{"formula": "Ta3Mo3Pt2", "sg": "R32", "xc": "SG4", "cell volume per atom [A^3/atom]": 16}
{"formula": "PbGe4C", "sg": "No. 156", "xc": "HSE06 hybrid DFT", "theoretical band gap [eV]": 0.0}
{"formula": "LiZrIrSi", "sg": "F-43m", "xc": "HSE06 hybrid DFT", "ΔHf [eV/atom]": -1.0}
{"formula": "RbK5P2", "sg": "No. 156", "case": "(0001) in-plane biaxial strain of +1.5%", "xc": "r2SCAN meta-GGA", "cell volume per atom [A^3/atom]": 37}
{"formula": "SrMg2N2", "sg": "P-3m1", "xc": "PET-OMAD-S (machine-learned potential)", "average κL at room temperature [W/m-K]": 10.77, "lattice thermal conductivity perpendicular to the c axis at room temperature [W/m-K]": 12.14, "c-axis lattice thermal conductivity at room temperature [W/m-K]": 8.035, "Tr(κL)/3 at room temperature with zero isotopic mass variance [W/m-K]": 10.96}
{"formula": "V4AuC2P", "sg": "No. 187", "case": "in the Ta4AuC2P lattice", "xc": "r2SCAN meta-GGA", "theoretical band gap [eV]": 0.0}
{"formula": "Al2CO", "sg": "P-4m2", "case": "+2% biaxial strain in the (001) plane", "xc": "r2SCAN meta-GGA", "strain energy per atom [meV per atom]": 6.576, "average in-plane normal stress (+ tensile, − compressive) [GPa]": 4.746}
{"formula": "La2NiAs2", "sg": "No. 139", "xc": "DFT-LDA", "density of states N(E) averaged over approximately EF ± 0.2 eV [states/eV per atom]": 0.329}
{"formula": "InGaBi2", "sg": "No. 115", "xc": "TASK", "density of states N(E) averaged over approximately EF ± 0.2 eV [states/eV per atom]": 0.028}
{"formula": "Li7O2Cl3", "sg": "No. 139", "xc": "WC", "average electron effective mass [mₑ]": 0.50}
{"formula": "rock-salt ZrN", "sg": "Fm-3m", "case": "+2.25% shear strain between [001] and [110]", "xc": "r2SCAN meta-GGA", "⟨dNN⟩ [angstrom]": 2.293, "shortest N–neighbor distance in the first coordination shell [angstrom]": 2.293, "maximum distance from N to its first-shell neighbors [angstrom]": 2.293}
{"formula": "Cu2AlBSe4", "sg": "I-4", "xc": "GGA-PBEsol", "n∞ (orientational average)": 3.011}